Q: What does DD-PBE0 on HSE06 geometries give for Sn on Hf's site next to W on Hf's site in monoclinic HfO2 (space group P21/c) (charge +1, spin 1/2, about C1 symmetry, nucleus: Hf with 7 O at 2.03 to 2.24 Å, 3.29 Å from the atom with the most spin) (remark: hardly checked against measurements for such a metal; the isotropic part lacks core polarization)?
A: The isotropic ¹⁷⁷Hf hyperfine coupling a is 6.51 MHz and the axial ¹⁷⁷Hf hyperfine coupling b (A∥ = a + 2b) is 0.38 MHz.